| crystal | case | method | remark | result |
|---|---|---|---|---|
| clean (100)-oriented TiN surface | reaction [C6H5N]H* + Ru(EtCp)(NC4H4) → [C6H5N]Ru(NC4H4)* + EtCpH (Ru(EtCp)(NC4H4) = (ethylcyclopentadienyl)(pyrrolyl)ruthenium) at a full inhibitor layer of aniline (bound by aniline → C6H6N* + ½ H2; 4.5 per nm²), less one molecule per cell,, supercell area of 1.78 nm² | r2SCAN+rVV10 | not checked against measurements; from a constrained structure, not a true saddle | transition-state energy (relative to the separated reactants) 2.65 eV; activation barrier (from the adsorbed state) 3.27 eV |
| clean (0001) facet of Ru | reaction RuO4 → RuO3* + O* at a full inhibitor layer of benzenethiol (bound by PhSH → C6H5S* + ½ H2; 1.9 per nm²), less one molecule per cell,, supercell area of 1.57 nm² | rev-vdW-DF2//r2SCAN+rVV10 | not checked against measurements; from a constrained structure, not a true saddle; its electronic state is in doubt | transition-state energy (relative to the separated reactants) -4.58 eV; shift of the transition-state energy by the inhibitor (inhibited less uninhibited surface, each at its best site) -0.04 eV |
| w-CoO(0001) with a bridging OH density of 5.7 × 10¹⁴ cm⁻² (Co native oxide model) | reaction HfCl4 → HfCl3* + Cl* at a full inhibitor layer of butylphosphonic acid (bound by BuPO3H2 → PC4H10O3* + H*; 2.8 per nm²), supercell area of 1.40 nm² | HSE06-D3(BJ)//r2SCAN+rVV10 | not checked against measurements; a higher saddle may lie on the way; from a constrained structure, not a true saddle | transition-state energy (relative to the separated reactants) -1.06 eV; activation barrier (from the adsorbed state) 0.53 eV; shift of the transition-state energy by the inhibitor (inhibited less uninhibited surface, each at its best site) 1.90 eV |
| W native oxide, modeled as a-WO3 with 4.1 OH/nm² | reaction O-H* + MoO2Cl2 → O-MoO2Cl* + HCl at a full inhibitor layer of 3-hexyne (bound by hexyne + H* → C6H11*; 2.7 per nm²), less one molecule per cell,, supercell area of 1.46 nm² | rev-vdW-DF2//r2SCAN+rVV10 | not checked against measurements; one patch of a glass that a learned potential made; the top may be a constrained point on the way into the layer | transition-state energy (relative to the separated reactants) 0.05 eV; activation barrier (from the adsorbed state) 0.50 eV; shift of the transition-state energy by the inhibitor (inhibited less uninhibited surface, each at its best site) 0.16 eV |